{"compound": "PH₃ adsorbed on the bare (100) facet of Ni", "system": "molecular adsorption, coverage 1.04 nm⁻²", "method": "RPBE", "remark": "the same calculation in r2SCAN+rVV10 missed its lab check; at best metastable, as a reacted form is lower in r2SCAN+rVV10", "adsorption energy E_ads (negative = exothermic) [eV]": -0.92}
{"compound": "the reaction SiHF3* → SiHF2* + F* on Rh(100)", "method": "harmonic transition-state theory on optB88-vdW//rev-vdW-DF2", "remark": "the same calculation in rev-vdW-DF2 missed its lab check on barriers; it probably has a faster way to split; DFT didn't follow the whole path", "log10 of the forward rate constant in s⁻¹ at 200 °C": 4.5, "log10 of the forward rate constant in s⁻¹ at 300 °C": 5.8, "log10 of the forward rate constant in s⁻¹ at 400 °C": 6.7, "log10 of the site-normalized backward rate constant in s⁻¹ at unit coverages, 300 °C": 9.6, "log10 of the reaction probability per incident gas molecule at 300 °C": -7.0}
{"compound": "AlN", "system": "Ga_{Al}–Nᵢ, charge -3, atom: Ga with 4 N at 1.93 to 1.97 Å, part of the defect", "method": "HSE06 ΔSCF on r2SCAN geometries", "remark": "such values missed their lab check, which had only other elements", "ΔE_B(Ga 2p) relative to Ga_Al (q = 0) [eV]": -1.49}
{"compound": "non-polar orthorhombic HfO₂ (space group Pbcn) doped with 3.12 cat.% Be and charge-balanced by oxygen vacancies on 1.56% of oxygen sites", "system": "polar-phase (111) in-plane lattice, ε_∥ = +2%, this phase in its lowest-energy epitaxial orientation, single quasirandom Hf₃₁BeO₆₃ supercell", "method": "r2SCAN+rVV10", "remark": "not checked against measurements", "shortest pseudocubic lattice parameter [Å]": 5.000, "middle pseudocubic lattice parameter [Å]": 5.166, "longest pseudocubic lattice constant [Å]": 5.526}
{"compound": "the reaction Ni(tmeda)Cl2* + Al(CH3)2* → Ni(tmeda)Cl* + Al(CH3)2Cl* on Al-terminated NiAl(100)", "system": "tmeda: tetramethylethylenediamine", "method": "optB88-vdW//rev-vdW-DF2", "remark": "this method puts whole depositions too far uphill", "surface reaction energy ΔE, each adsorbate in its own cell [eV]": -0.16}
{"compound": "O interstitial near the Si(001) interface with Si₂N₂O", "system": "depth 1.8 Å in Si (interface 2), bonded to 2 Si in charge state 0 and to 2 Si in charge state -2", "method": "HSE", "remark": "one site in one model", "total spin magnetization in charge state -1 [Bohr magnetons]": 1, "nearest-neighbor distance of the O atom, to Si, charge state -1 [Å]": 1.695, "q_IAO(O), charge state -1 [e]": -0.93, "highest Hirshfeld atomic spin density, on Si, q = -1 [Bohr magnetons]": 0.18}
{"compound": "Ga-Zn-O in the amorphous phase (Ga:Zn at. ratio 1:5)", "system": "Zn atom (bonded to 3 O at 1.81 to 2.04 Å), quenched, defect-free, sample ID 7", "method": "r2SCAN with semicore states", "remark": "such values missed their lab check; a learned potential made the glass", "C_Q (e²qQ/h) of ⁶⁷Zn [MHz]": 50.8}
{"compound": "Si–O scission in SiF₃-OH(aq) by H₃PO₄ + H₃O⁺", "system": "associative reaction path, 1 M etchant as a preformed complex, 3 added explicit waters", "method": "ωB97M-V/SMD//B3LYP-D4", "remark": "this method missed its lab check", "electronic energy change on forming the reactant complex from the isolated reactants [kJ/mol]": -38.8, "ΔE‡_el (separated reactants → TS1, Si-O bond formation) [kJ/mol]": -33.7, "relative electronic energy of the first intermediate (adduct, separated reactants = 0) [kJ/mol]": -59.2, "E_el(TS2, H transfer) − E_el(separated reactants) [kJ/mol]": -31.2, "electronic energy of the second intermediate (adduct) relative to the isolated reactants [kJ/mol]": -35.8, "relative electronic energy of TS3 (Si–O scission with H transfer, separated reactants = 0) [kJ/mol]": -18.7}
{"compound": "rutile TiO2", "space_group": "P42/mnm", "system": "Co on Ti's site, charge 0, spin 1/2, about C1 symmetry, nucleus: Co with 6 O at 1.85 to 1.91 Å, part of the defect and with the most spin", "method": "PBEsol on HSE06 geometries", "remark": "transition-metal guests' couplings missed their lab check; a lower, rearranged state exists; the orbital term is left out, and may be large", "⁵⁹Co Fermi contact coupling constant [MHz]": -102, "⁵⁹Co dipolar hyperfine term A_dip (A_∥ = A_iso + 2A_dip) [MHz]": -117}
{"compound": "clean Mo(110)", "system": "ordered monolayer of the carboxylic acid C12H25NO2 (R-COOH → RCOO* + ½ H2, R = 11-aminoundecyl), 3.58 × 10¹⁴ molecules/cm², 1 per cell", "method": "rev-vdW-DF2", "remark": "a carboxylate has bent over, and binds through its carbon too", "n(gauche) for the tail bonds [per cell]": 0, "average number of bonds between adsorbate and surface, N_b [per molecule]": 6, "bond length ⟨r(O_mol–Mo_surf)⟩ [Å]": 2.17, "bond length ⟨r(C_mol–Mo_surf)⟩ [Å]": 2.40}
{"compound": "InAl₃P₄", "space_group": "P4̄3m, #215", "system": "point defect Cu_{Al}, chemically ordered alloy", "method": "HSE", "remark": "this method missed its lab check on levels", "PL FWHM (300 K, electron capture, initial charge -1) [eV]": 0.25}
{"compound": "missing O atom with H added, near the boundary of amorphous ZrO₂ on amorphous Al₂O₃", "system": "a-ZrO₂ side of interface 1, d = 1.8 Å", "method": "HSE", "remark": "one site in one model; a metastable level; the passivant doesn't stay bonded at the defect; its depth differs with its charge; this method missed its lab check", "(+3/+2) charge transition level above the a-ZrO₂ VBM [eV]": 4.23, "(+2/+1) charge transition level above the a-ZrO₂ VBM [eV]": 1.69}
{"compound": "clean m-HfO₂(1̄11)", "system": "N atom (in C2H6N; bonded to 2 C, and to Hf of the surface; N-C 1.45 to 1.46 Å, N-surface Hf 2.14 Å) of the adsorbed product of the step Hf(NMe2)3* → Hf(NMe2)2* + NMe2* (earlier: Hf(NMe2)4 dissociates at its bond to NMe2), adsorption density 0.76 nm⁻²", "method": "r2SCAN on r2SCAN+rVV10 geometries", "remark": "the product may have lower forms", "ground-state QTAIM charge of N [e]": -1.25, "N Bader charge (core-hole state, incl. hole charge) [e]": -1.19, "gain in QTAIM electron population of the adsorbate due to the core hole (exaggerates the charge transfer)": 0.26}
{"compound": "bcc Fe", "system": "point defect Zn_{Fe}", "method": "GGA-PBEsol", "on-site magnetic moment of the solute [Bohr magnetons]": 0.0, "defect-induced magnetic moment change ΔM [Bohr magnetons]": -3.2}
{"compound": "GaN", "system": "Al_{Ga}–Li_{Ga}, charge 0, spin 1, about C1 symmetry, nucleus: N with 3 Ga at 1.89 to 1.91 Å and 1 Li at 1.92 Å, 3.4 Å from the atom with the most spin", "method": "HSE", "¹⁴N isotropic hyperfine coupling constant [MHz]": 2.69, "dipolar hyperfine coupling T of ¹⁴N (A∥ = A_iso + 2T) [MHz]": 1.41, "¹⁴N NQCC [MHz]": -1.71, "EFG asymmetry parameter η": 0.09, "integrated spin magnetization in the atom's Voronoi volume [electrons]": 0.062, "PAW-sphere s spin population of the atom [electrons]": 0.003}
{"compound": "gas-phase oxygen atom transfer reaction RuCl₄ + N₂O → RuOCl₄ + N₂", "method": "PW6B95-D3(BJ)//ωB97X-D3(BJ)", "remark": "the same calculation in ωB97M-V missed its lab check on activation energies; a ground state's spin is unsure; spin-contaminated; a far lower saddle may exist", "ΔH‡ (298 K, singlet path, vs. separated reactants) [kJ/mol]": 160.4}
{"compound": "amorphous In-Ga-Zn-O (In:Ga:Zn = 3:2:1)", "system": "Ga atom (bonded to 5 O at 1.86 to 2.05 Å), quenched, defect-free, sample ID 7", "method": "r2SCAN with semicore states", "remark": "such values missed their lab check; a learned potential made the glass; the sign means little, as η is near 1", "⁷¹Ga quadrupolar coupling constant C_Q [MHz]": -14.5}
{"compound": "gas-phase ion-pair formation e⁻ + SnMe3Et → SnMe2Et⁺ + CH3⁻ + e⁻", "method": "CCSD(T)//ωB97X-D3(BJ)", "remark": "not checked against measurements", "E_th (thermochemical, 0 K) [eV]": 9.24}
{"compound": "otherwise hydrogen-covered silicon (001)-(2×1) surface", "system": "reaction PCl3(g) → PCl2* + Cl* (dissociative adsorption) at neighbouring atoms of two dimers in one row (bare Si and bare Si), surface cell area 2.36 nm²", "method": "transition-state theory on HSE06-D3(BJ)//r2SCAN+rVV10", "remark": "r2SCAN+rVV10 missed its lab check on barriers", "log10 k (s⁻¹) for barrier crossing from the adsorbed state, 400 °C": 11.7, "log10 k (s⁻¹) for barrier crossing from the adsorbed state, 600 °C": 11.9, "log10 k (s⁻¹) for barrier crossing from the adsorbed state, 800 °C": 12.0, "log10 k (s⁻¹) for barrier crossing from the adsorbed state, 1000 °C": 12.1}
{"compound": "V_O near the a-Al₂O₃/β-Ga₂O₃(2̄01) interface", "system": "a-Al₂O₃ side, 1.4 Å from interface 1, site with 3 Al nearest neighbors", "method": "HSE", "remark": "one site in one model", "total spin magnetization in charge state +2 [Bohr magnetons]": 0.00, "shortest distance between Al atoms on opposite sides of the vacancy, charge state +2 [Å]": 3.34}
{"compound": "amorphous In-Ga-Zn-O (In:Ga:Zn = 2:3:1)", "system": "O atom (bonded to 1 In, 1 Ga and 1 Zn; 2.85 Å from the defect) at an O vacancy (charge +2; the missing O was bonded to 2 Ga and 1 Zn; nearest metals Zn at 2.2 Å, In at 2.5 Å, Ga at 2.7 Å, Ga at 3.0 Å and Zn at 3.2 Å)", "method": "LAK on r2SCAN geometries", "remark": "such values missed their lab check; a learned potential made the glass", "C_Q (e²qQ/h) of ¹⁷O [MHz]": 5.84}
{"compound": "β-Si₃N₄(0001) functionalized with NH₂ at 6.0/nm² and NH at 6.0/nm²", "system": "band of the scissor of NH2 bonded to Hf (mixed with the scissor of NH2 bonded to Hf and Si; 2 modes per cell) at the reacting site after the step N-H* + N-Hf(NH2)3* → (N)2Hf(NH2)2* + NH3 (earlier: HfCl4 binds at N-H and loses Cl as HCl, then NH3 replaces the grafted group's Cl with NH2, releasing HCl (three times)), 1.5 nm² supercell", "method": "GGA-PBEsol", "remark": "not checked against measurements; the product may have lower forms; rough, from few k-points", "total in-plane IR intensity per cell (both components added) [km/mol]": 12}
{"compound": "V_In–3H complex near the interface of a-HfO₂ on a-In₂O₃", "system": "a-In₂O₃ side of interface 1, d = 3.0 Å", "method": "HISS", "remark": "one site in one model; includes a wider rearrangement of the stack; not checked against measurements", "total binding energy with respect to 3 isolated H atoms (positive = stable), with the charge state held at +3 [eV]": 13.44, "total binding energy with respect to 3 isolated H atoms (positive = stable), with the charge state held at +1 [eV]": 12.33, "total binding energy with respect to 3 isolated H atoms (positive = stable), with the charge state held at 0 [eV]": 13.23, "total binding energy with respect to 3 isolated H atoms (positive = stable), Fermi level at the a-In₂O₃ conduction band edge [eV]": 11.51}
{"compound": "the gas-phase dissociative ionization e⁻ + CoCp(C2Me2) → Co(C2Me2) + Cp⁺ + 2 e⁻", "system": "C2Me2: 2-butyne", "method": "PBE0-D3(BJ)//ωB97X-D3(BJ)", "remark": "not checked against measurements; a ground state's spin is unsure", "E_th (thermochemical, 0 K) [eV]": 12.28}
{"compound": "Ti_i in amorphous HfAl₂O₅", "system": "averaged over the lowest-energy site in each cell", "method": "DD-PBE0 on r2SCAN geometries", "remark": "not checked against measurements; a learned potential made the glass", "E(4+/3+) - E_VBM [eV]": 3.76}
{"compound": "Ga-Zn-O in the amorphous phase (Ga:Zn at. ratio 2:1)", "system": "O atom (neighbours Ga at 1.81 Å (which has 4 O), Ga at 1.86 Å (4 O), Zn at 1.99 Å (4 O)), quenched structure 6, no defects, broadening of 1 eV, energy axis shifted so the ZnO peak matches experiment", "method": "r2SCAN with half a core hole", "remark": "such values missed their lab check; a learned potential made the glass", "E_onset (O K-edge, σ = 0.25 Mb) [eV]": 532.83, "normalized first moment of the O K-edge XAS spectrum over 528–548 eV [eV]": 539.41, "energy of the 1st of 2 peaks in the oxygen K-edge X-ray absorption spectrum [eV]": 537.8, "O K-edge absorption peak energy (2nd of 2 peaks) [eV]": 545.3}
{"compound": "Au diffusion along the coincidence-site-lattice interface between Cu(111) and N-terminated WC-structured TaN(0001)", "system": "lattices matched 4:3 by surface cells, in-plane rotation 30°, TaN lattice strained to fit by -0.6% and -0.6%", "method": "RPBE", "remark": "the same calculation in r2SCAN missed its lab check; an idealized interface", "migration energy of the substitutional gold–copper vacancy complex along [1̄01] [eV]": 1.43, "migration energy of the substitutional gold–copper vacancy complex along [12̄1] [eV]": 1.43}
{"compound": "the reaction Ru(acac)2(CO)2* → Ru(acac)(CO)2* + acac* on Ru(0001) precovered with 3.8 NH per nm²", "system": "1.59 nm² cell, acac: acetylacetonate", "method": "harmonic transition-state theory on rev-vdW-DF2", "remark": "this method missed its lab check on clean surfaces' barriers; DFT didn't follow the whole path; may be too fast, as any rise to the separated fragments isn't counted", "log10 of the forward rate constant in s⁻¹ at 200 °C": 6.3, "log10 of the forward rate constant in s⁻¹ at 300 °C": 7.6, "log10 of the forward rate constant in s⁻¹ at 400 °C": 8.5}
{"compound": "TaN", "space_group": "Fm-3m", "system": "free-standing 1.91 nm thick (111) film, 15 atomic layers, both faces Ta-terminated, 300 K, current along [1-21]", "method": "r²SCAN", "remark": "not checked against measurements", "width-normalised Sharvin conductance G_Sh/W [G₀/nm]": 23.1, "area-normalized ballistic conductance [×10¹⁵ S/m²]": 0.938, "bulk-normalized ballistic conductance per area": 0.567, "relative conductivity σ/σ_bulk (constant-τ approximation, same τ for both)": 0.395}
{"compound": "HCO adsorbed on Al/Cu-terminated η2-CuAl(001) (axes b < c < a)", "method": "RPBE//rev-vdW-DF2", "remark": "the same calculation in rev-vdW-DF2 missed its lab check", "ΔE_form with CH₄, H₂O and H₂ gases as the energy reference [eV]": 1.59}
{"compound": "gaseous Mo(NCMe)2", "system": "name: bis(acetonitrile)molybdenum", "method": "r2SCAN-D4//ωB97X-D3(BJ)", "remark": "not checked against measurements", "VIE [eV]": 7.51, "IP_ad (cation rearranges during geometry optimization) [eV]": 5.48, "E(neutral) − E(anion) with both at the neutral equilibrium geometry [eV]": 0.79, "vertical electron detachment energy of the anion [eV]": 1.93}
{"compound": "amorphous In-Ga-Zn-O (In:Ga:Zn = 3:1:2)", "system": "O atom (neighbours Zn at 2.05 Å (which has 4 O), In at 2.08 Å (5 O), In at 2.13 Å (5 O), Zn at 2.21 Å (4 O); 2.48 Å from the defect) at an O vacancy (charge +2; the missing O was bonded to 2 In and 1 Zn; nearest metals Zn at 2.2 Å, In at 2.3 Å, In at 2.4 Å, Zn at 2.7 Å and In at 3.0 Å)", "method": "LAK with a full core hole on r2SCAN geometries", "remark": "such values missed their lab check; a learned potential made the glass; includes a lasting rearrangement of the glass", "ΔE_onset (O K-edge XAS, relative to the same atom without the defect) [eV]": -0.12, "ΔE_centroid (O K-edge XAS, relative to the same atom without the defect) [eV]": -0.13}